1. In2GeS (I-42d): HSE06 hybrid DFT computed direct gap E<sub>g</sub>^dir 0.69 eV
2. Pd<sub>2</sub>AgBi (Fm-3m), (331) face: r2SCAN meta-GGA surface energy per unit area 0.94 J m-2
3. (H3O)MgZr2(HSO4)(SO4)5·3H2O (P1): r2SCAN+rVV10 bulk modulus 28 GPa
4. Nd2MnGaO6 (P21/c), neutral O vacancy, O-rich: r2SCAN meta-GGA formation energy E<sub>f</sub> 4.81 eV